Ce1 O16 Zr7 in P-4m2 / r²SCAN / cell volume per atom 11.6 Å³/atom
BiSc4Te3 in R3m / r2SCAN+rVV10 / cell volume per atom 25.6 Å³/atom